1. Cd4S2TeSe [I-4]: DFT-PBEsol calculated bandgap energy 0.66 eV